Computed values

compound & symmetry & theory & theoretical spin-orbit-corrected G0W0 minimum direct gap [eV] & theoretical difference between the direct and fundamental band gaps (G0W0+SOC) [eV] \\
\hline
ordered AcAs$_{0.25}$P$_{0.75}$ & Pm-3m & G₀W₀@r2SCAN (with r2SCAN's spin-orbit coupling added) & 0.41 & 0.00 \\
PbMg$_3$Ti$_4$O$_{12}$ & Im-3 & G₀W₀@r2SCAN (with r2SCAN's spin-orbit coupling added) & 4.02 & 0.19 \\
AlSbO$_4$ & I4$_1$md & G₀W₀@r2SCAN (with r2SCAN's spin-orbit coupling added) & 4.42 & 0.00 \\
Ga$_5$As$_3$Te$_3$ & P31m & G₀W₀@r2SCAN (with r2SCAN's spin-orbit coupling added) & 1.05 & 0.00 \\
LiBe$_2$AlTe$_4$ & I-42m & G₀W₀@r2SCAN (with r2SCAN's spin-orbit coupling added) & 3.21 & 0.00 \\
K$_{16}$Hg$_5$Te$_8$ & P4/mmm & G₀W₀@r2SCAN (with r2SCAN's spin-orbit coupling added) & 1.91 & 0.00 \\
MgBe$_2$N$_2$ & P-3m1 & G₀W₀@r2SCAN & 7.38 & 1.16 \\
MgAl2GeSb4 & I-42m & G₀W₀@r2SCAN (with r2SCAN's spin-orbit coupling added) & 1.52 & 0.44 \\